Computed values

formula, symmetry, system, functional, result
In6AlGa3P10, Pm, -, PBEsol, average volume per atom 23.3 Å3/atom
ordered Cd0.75Hg0.25Te, P3m1, "(11-20) slab, t_film = 9.2 Å", HISS, CBM depth below vacuum 3.67 eV